{"formula": "Co2Pt2GeSi3", "sg": "Pm", "xc": "PBEsol", "Pt-site bond length averaged over the 10 nearest neighbours [Å]": 2.646}